## AsAu4BiIn2 in I4/mmm, #139
r²SCAN results
bulk modulus: 81 GPa